Calculated properties

* Mg at the Σ3 (110) twist grain boundary in bcc Mo, substituting for Mo, 4.75 solute atoms per nm²: DFT (r2SCAN) (remark: the solute's site lies off the boundary plane) shortest Mg-Mo contact 2.73 Å, shortest Mg–Mg interatomic distance 2.73 Å, Q_Bader of solute Mg 1.54 e, normal expansion relative to the clean grain boundary 0.05 Å